Computed values

Q: What does DFT (r2SCAN) give for the [1-10]-axis Σ11 (332) symmetric tilt CSL boundary with boron solute atoms in body-centred cubic tungsten (number of solute atoms per unit GB area = 1.06 nm⁻²) (remark: this method missed its lab check)?
A: The segregation energy at the most favorable segregation site, referenced to the lowest-energy bulk W site (negative means segregation is favorable) is -2.97 eV.